Calculated properties

Within HSE06, the S_Se substitution with a neighbouring V_Se on the far side of free-standing 1L 2H-WSe₂ (remark: not checked against measurements) is found to have a formation energy when neutral (from α-S and solid Se) of 2.44 eV. Within HSE06, the Fe_Mo-V_Te defect pair in a free-standing 2H-MoTe₂ monolayer (remark: a hybrid suits the metal reservoir poorly; not checked against measurements) is found to have a formation energy when neutral (from bcc Fe, bcc Mo and solid Te) of 3.49 eV. Within rev-vdW-DF2, a single Ti-for-W substitution in a freestanding 2H-WS₂ monolayer strained in plane to εxx = εyy = +2% (remark: not checked against measurements) is found to have a formation energy when neutral (from hcp Ti and bcc W) of -0.70 eV. Si-for-Sn substitution in suspended single-layer SnS with puckered (phosphorene-like) structure was studied in rev-vdW-DF2 (remark: the same atoms are lower as another defect; a lower bound, as the guest's own compounds aren't counted; not checked against measurements), where its formation energy when neutral (Sn-rich, with Si from diamond-structure Si) equals 0.85 eV and its formation energy when neutral (S-rich, with Si from diamond-structure Si) equals 0.01 eV. Within rev-vdW-DF2, interstitial Co inside the layer in free-standing monolayer InSe (remark: not checked against measurements) is found to have a formation energy when neutral (from hcp Co) of 1.82 eV. Within rev-vdW-DF2, substitutional Hf on the Mo site with an adjacent H adatom in freestanding single-layer 2H-MoSe₂ (remark: the same atoms are lower as another defect; a lower bound, as the guest's own compounds aren't counted; not checked against measurements) is found to have a formation energy when neutral (Mo-rich, with Hf from hcp Hf and H from H2 gas) of 0.07 eV and a formation energy when neutral (Se-rich, with Hf from hcp Hf and H from H2 gas) of -1.78 eV.